DFT results

crystal	space group	case	method	surface energy σ [J/m2]
La3Pd3Se4	I-43d	(310) surface	DFT (r2SCAN)	0.5
(111)-oriented Fe5Nb4Sb4 surface	P-43m, cubic	-	DFT (r2SCAN)	1.7
(0001)-oriented GaNi3Te2 surface	P63/mmc, hexagonal	spin-paired calculation	r²SCAN+rVV10	0.2
(20-21)-oriented InPtSc surface	P-62m, hexagonal	-	DFT (r2SCAN)	1.3
(111)-oriented GaGeAs surface	P41212, tetragonal	-	DFT (r2SCAN)	0.8
(02-21)-oriented sulfur surface	R-3, rhombohedral	-	r²SCAN+rVV10	0.2
(001)-oriented Ga6Cu6Zr surface	Immm, orthorhombic	-	DFT (r2SCAN)	1.4
(101)-oriented SnAl4Sb2Se surface	I-42m, tetragonal	-	DFT (r2SCAN)	0.7
(10-11)-oriented Ga4Zn2O7F surface	R3m, rhombohedral	-	DFT (r2SCAN)	0.1
(11-20)-oriented NiCoSi4 surface	R-3m, rhombohedral	spin-paired calculation	DFT (r2SCAN)	1.7
(1-11)-oriented CsBr2Cl5 surface	P-1, triclinic	-	r²SCAN+rVV10	0.1
(310)-oriented Sr2C3 surface	I-43d, cubic	-	DFT (r2SCAN)	0.7